Ca3Mg2Al7 [C2/m], Hg substituting for Al (6-fold site), 1 in 21; OFR2; density of states within about 0.4 eV of the Fermi energy: 0.416 states/eV per atom
Ti₃CuAl₈ [No. 44]; PBEsol; density of states within about 0.4 eV of the Fermi energy: 0.458 states/eV per atom